{"formula": "non-crystalline HfOF₂", "case": "reaction HfH* + F* + SiH4(g) → HfH2* + SiH3F(g) at a top Hf atom (originally bonded to 6 F), 1.39 nm^2 surface supercell", "xc": "r2SCAN+rVV10", "remark": "not checked against measurements; one site of one small amorphous model", "reaction energy of the ligand's uptake [eV]": 0.96}
{"formula": "alpha-aluminum oxide", "case": "N(O)-Zr(Al) complex, charge -1, spin 1/2, about C1 symmetry, nucleus: Al with 6 O at 1.81 to 1.99 Å, 3.58 Å from the atom with the most spin", "xc": "DD-PBE0 on HSE06 geometries", "quadrupole coupling eQVzz/h of ²⁷Al [MHz]": -4.49, "net spin on the atom (in its Voronoi cell) [electrons]": 0.003}
{"formula": "bixbyite indium(III) oxide", "case": "Ir(In), charge +1, spin 1/2, on the In site with 6 O at a mean 2.18 Å, about Ci symmetry, nucleus: In with 6 O at 2.13 to 2.26 Å, 3.35 Å from the atom with the most spin, mean of 2 alike", "xc": "r2SCAN on HSE06 geometries", "quadrupole coupling eQVzz/h of ¹¹⁵In [MHz]": 148, "net spin on the atom (in its Voronoi cell) [electrons]": -0.001}
{"formula": "α-quartz SiO2", "sg": "P3221", "case": "C on O's site next to S on O's site, charge +1, spin 1/2, about C1 symmetry, nucleus: O with 2 Si at 1.60 to 1.62 Å, 2.73 Å from the atom with the most spin", "xc": "HSE06", "principal ¹⁷O hyperfine value (smallest in size) [MHz]": -18.3, "principal ¹⁷O hyperfine value (middle in size) [MHz]": -18.5, "principal ¹⁷O hyperfine value (largest in size) [MHz]": -27.8, "core-polarization part of the isotropic ¹⁷O hyperfine coupling [MHz]": 1.92}
{"formula": "monoclinic hafnia", "case": "La(Hf)-Cuᵢ complex, net magnetization 0 μB (q = 0), 1 μB (q = -1), metastable geometry for q = 0", "xc": "HSE06", "remark": "one charge is never the lowest (negative U); from an extrapolated curve; such values missed their lab check", "relaxation energy (charge -1, from the geometry of charge 0) [eV]": 1.01, "Huang Rhys factor (charge -1, from the geometry of charge 0)": 28}
{"formula": "oxygen at an interstitial site near the junction of orthorhombic-phase Hf₀.₅Zr₀.₅O₂(100) and amorphous SiO₂", "case": "on the amorphous SiO₂ side of interface 1 at 1.3 Å, 1 O + 1 Si neighbours in the 0 state and 1 Hf + 1 Si in the -2 state", "xc": "HSE06", "remark": "one site in one model; a metastable level; this method missed its lab check", "transition level above valence band of orthorhombic Hf0.5Zr0.5O2 (0/-1) [eV]": 2.82, "transition level below conduction band of orthorhombic Hf0.5Zr0.5O2 (0/-1) [eV]": 2.74, "transition level above valence band of amorphous SiO2 (0/-1) [eV]": 3.36, "transition level below conduction band of amorphous SiO2 (0/-1) [eV]": 4.11, "transition level above valence band of orthorhombic Hf0.5Zr0.5O2 (-1/-2) [eV]": 1.55, "transition level below conduction band of orthorhombic Hf0.5Zr0.5O2 (-1/-2) [eV]": 4.02}
{"formula": "clean GaAs(110) surface", "case": "N atom (bonded to 2 C and Zr; one of 2 alike) of intact adsorbed ZrCp(NMe2)3, areal coverage of 0.74 per square nanometer", "xc": "r2SCAN ΔSCF on r2SCAN+rVV10 geometries", "remark": "not checked against measurements", "core-level N 1s binding-energy shift (relative to N bonded to 2 C and Zr in gaseous ZrCp(NMe2)3, a mean over 3 such atoms) [eV]": 0.06, "initial-state part of the N 1s shift (relative to N bonded to 2 C and Zr in gaseous ZrCp(NMe2)3, a mean over 3 such atoms) [eV]": 1.28, "final-state (screening) part of the N 1s shift (relative to N bonded to 2 C and Zr in gaseous ZrCp(NMe2)3, a mean over 3 such atoms) [eV]": -1.22}
{"formula": "elementary step RuCl4* → RuCl3* + Cl* on O-covered Ru(0001) with 9.8 preadsorbed O atoms per nm²", "case": "1.02 nm² cell", "xc": "harmonic transition-state theory on RPBE//rev-vdW-DF2", "remark": "may be too fast, as any rise to the separated fragments isn't counted", "log10 of the forward rate constant in s⁻¹ (200 °C)": 10.1, "log10 of the forward rate constant in s⁻¹ (300 °C)": 10.6, "log10 of the forward rate constant in s⁻¹ (400 °C)": 11.1, "log10 of the reaction probability per collision from the gas (300 °C, if the layer doesn't block it)": -7.2}